1. cubic NaSn3 [I4_132]: r2SCAN meta-GGA volume per atom 27 Å3/atom
2. La2MgZn2 [P4/mbm], no spin: r2SCAN meta-GGA volume per atom 27 Å3/atom